- CsErS4Si (#19): r²SCAN+rVV10 D_calc 4.16 g/cc, energy above the lowest-energy combination of other phases -41 meV per atom; vs experiment: CsErS4Si (phase not stated): density 4.085 g/cm³ (X-ray density, orthorhombic)
- lithium hydroxide (#160): DFT (r2SCAN) D_calc 1.74 g/cc, E_coh 3.84 eV per atom; vs experiment: LiOH (P4/nmm): density 1.46 g/cm³, cohesive energy 263.68 kcal/mol (single crystal, 0 K)
- lead dihydroxide (#11): r²SCAN+rVV10 D_calc 6.87 g/cc, E_coh 3.80 eV per atom; vs experiment: Pb(OH)2 (phase not stated): density 5.69 g/cm³
- uranyl metaborate (#15): r²SCAN+rVV10 D_calc 5.27 g/cc, energy above the lowest-energy combination of other phases -12 meV per atom, E_coh 6.85 eV per atom; vs experiment: density 5.1 g/cm³ (calculated from X-ray cell, X-ray diffraction)
- Al3GaSb4 (#215): r²SCAN+D4 D_calc 4.56 g/cc, energy above the lowest-energy combination of other phases 3 meV per atom
- InNi2Tb5 (#140): BEEF-vdW D_calc 8.47 g/cc, D(EF) 1.13 per eV per atom
- MgAl6Si3C6O4 (C2): DFT (r2SCAN) D_calc 3.07 g/cc, E_coh 5.90 eV per atom
- BaFe2Al9 (P6/mmm): DFT (r2SCAN) D_calc 3.76 g/cc, energy above the lowest-energy combination of other phases -14 meV per atom, E_coh 3.91 eV per atom, D(EF) 0.46 per eV per atom; vs experiment: density 3.64 g/cm³ (single crystal, measured density)
- HgPPd5 (#123): DFT (r2SCAN) D_calc 11.57 g/cc, energy above the lowest-energy combination of other phases -32 meV per atom, E_coh 3.89 eV per atom, D(EF) 0.35 per eV per atom
- Ca2Cu10H (#38): DFT (r2SCAN) D_calc 6.65 g/cc, E_coh 3.60 eV per atom, D(EF) 0.295 per eV per atom
- CeRuSn (#62): DFT (r2SCAN) D_calc 8.88 g/cc, energy above the lowest-energy combination of other phases 125 meV per atom, E_coh 5.09 eV per atom, D(EF) 0.97 per eV per atom
- Cd3Cl8Mg (#166): r²SCAN+rVV10 D_calc 3.70 g/cc, energy above the lowest-energy combination of other phases 7 meV per atom, E_coh 2.98 eV per atom
- HgMo2Ta7 (#129): r²SCAN+rVV10 D_calc 15.65 g/cc, energy above the lowest-energy combination of other phases 25 meV per atom, E_coh 7.14 eV per atom, D(EF) 0.76 per eV per atom
- Pd2Si2Sm (#139): DFT (r2SCAN) D_calc 8.02 g/cc, energy above the lowest-energy combination of other phases -72 meV per atom, D(EF) 0.43 per eV per atom
- Ba2ZnPN (C2/m): r²SCAN+rVV10 D_calc 4.86 g/cc, E_coh 3.75 eV per atom
- Br2CsF (#99): DFT (r2SCAN) D_calc 3.84 g/cc
- Ge3InLa2Pt2 (#71): DFT-PBEsol D_calc 9.83 g/cc, D(EF) 0.39 per eV per atom
- B8HIr2Lu2 (#6), no spin: DFT (r2SCAN) D_calc 11.17 g/cc, E_coh 6.23 eV per atom, D(EF) 0.145 per eV per atom
- Br2CdF2K2 (#139): rev-vdW-DF2 D_calc 3.87 g/cc, energy above the lowest-energy combination of other phases -15 meV per atom
- BaBr2O3 (#160): DFT (r2SCAN) D_calc 4.19 g/cc, energy above the lowest-energy combination of other phases 366 meV per atom, E_coh 3.13 eV per atom
- Ca3Au4 (Immm): DFT-PBE D_calc 8.59 g/cc, energy above the lowest-energy combination of other phases 17 meV per atom, E_coh 3.33 eV per atom, D(EF) 0.42 per eV per atom
- Ba2InPd2 (#15): DFT (r2SCAN) D_calc 7.08 g/cc, energy above the lowest-energy combination of other phases -9 meV per atom, E_coh 3.59 eV per atom, D(EF) 0.31 per eV per atom
- Ca4CdO5 (#87): DFT (r2SCAN) D_calc 4.31 g/cc, energy above the lowest-energy combination of other phases 0 meV per atom, E_coh 5.20 eV per atom
- Be3Li2S4 (#115): DFT (r2SCAN) D_calc 2.22 g/cc, energy above the lowest-energy combination of other phases 71 meV per atom, E_coh 4.18 eV per atom